Simulation summary

We ran B2GP-PLYP-D3(BJ)//ωB97X-D3(BJ) on the gas-phase electron-impact dissociative ionization e + SiF(NH2)3 → Si(NH2)3⁺ + F + 2e (remark: not checked against measurements) and found that its thermochemical threshold E_th(0 K) is 12.29 eV.
When the gas-phase dissociative electron attachment e⁻ + Ga(OH)3 → Ga(OH)2 + OH⁻ is calculated with B2GP-PLYP-D3(BJ)//ωB97X-D3(BJ) (remark: not checked against measurements), the thermochemical threshold E_th(0 K) is 2.61 eV.
When dissociative electron attachment to gas-phase GeFCl2 yielding GeCl2⁻ + F is calculated with PBE0-D3(BJ)//ωB97X-D3(BJ) (remark: not checked against measurements), the thermochemical threshold E_th(0 K) is 1.66 eV.
When the gas-phase dissociative electron attachment e⁻ + SiH3(CH2tBu) → SiH3⁻ + CH2tBu is calculated with CCSD(T)//ωB97X-D3(BJ) (remark: not checked against measurements), the thermochemical threshold E_th(0 K) is 2.24 eV.
When the gas-phase ion-pair formation e⁻ + GaH2Cl → GaH2⁺ + Cl⁻ + e⁻ is calculated with r2SCAN-D4//ωB97X-D3(BJ) (remark: not checked against measurements), the thermochemical threshold E_th(0 K) is 8.13 eV.
When the gas-phase dissociative electron attachment e⁻ + Rh(EtCp)(CO) → Rh(EtCp)⁻ + CO is calculated with r2SCAN-D4//ωB97X-D3(BJ) (remark: not checked against measurements; a ground state's spin is unsure), the thermochemical threshold E_th(0 K) is 1.64 eV.
We ran PBE0-D3(BJ)//ωB97X-D3(BJ) on the gas-phase dissociative ionization e⁻ + GeCl2(PMe3) → GeCl(PMe3) + Cl⁺ + 2 e⁻ (remark: not checked against measurements) and found that its thermochemical threshold E_th(0 K) is 16.93 eV.
When the gas-phase dissociative electron attachment e⁻ + BH2(tBu) → BH2⁻ + tBu is calculated with PBE0-D3(BJ)//ωB97X-D3(BJ) (remark: not checked against measurements; a ground state's spin is unsure), the thermochemical threshold E_th(0 K) is 3.48 eV.
We ran B2GP-PLYP-D3(BJ)//ωB97X-D3(BJ) on the gas-phase dissociative ionization e⁻ + InH(OtBu) → InH + OtBu⁺ (rearranged) + 2 e⁻ (remark: not checked against measurements) and found that its thermochemical threshold E_th(0 K) is 7.82 eV.
We ran r2SCAN-D4//ωB97X-D3(BJ) on Mg–F bond cleavage on electron attachment to gas-phase MgF giving F⁻ and neutral Mg (remark: not checked against measurements) and found that its thermochemical threshold E_th(0 K) is 1.43 eV.
We ran PBE0-D3(BJ)//ωB97X-D3(BJ) on the gas-phase dissociative electron attachment e⁻ + ZnMe(SiH3) → ZnMe + SiH3⁻ (remark: not checked against measurements) and found that its thermochemical threshold E_th(0 K) is 1.57 eV.
When the gas-phase dissociative electron attachment e⁻ + TiMeCl2 → TiMeCl⁻ + Cl is calculated with r2SCAN-D4//ωB97X-D3(BJ) (remark: not checked against measurements; a ground state's spin is unsure), the thermochemical threshold E_th(0 K) is 4.16 eV.
We ran PBE0-D3(BJ)//ωB97X-D3(BJ) on the dissociative attachment process e + IrBr(CO)3 → Br⁻ + Ir(CO)3 in the gas phase (remark: not checked against measurements) and found that its thermochemical threshold E_th(0 K) is 0.21 eV.
We ran r2SCAN-D4//ωB97X-D3(BJ) on dissociative electron capture by WF5(NH2) in the gas phase giving WF5 + NH2⁻ (remark: not checked against measurements) and found that its thermochemical threshold E_th(0 K) is 3.01 eV.
We ran PBE0-D3(BJ)//ωB97X-D3(BJ) on the gas-phase dissociative electron attachment e⁻ + ZrH3 → ZrH2 + H⁻ (remark: not checked against measurements) and found that its thermochemical threshold E_th(0 K) is 2.36 eV.
We ran r2SCAN-D4//ωB97X-D3(BJ) on the gas-phase dissociative ionization e⁻ + SiF2(NHMe) → SiF2⁺ + NHMe + 2 e⁻ (remark: not checked against measurements) and found that its thermochemical threshold E_th(0 K) is 12.87 eV.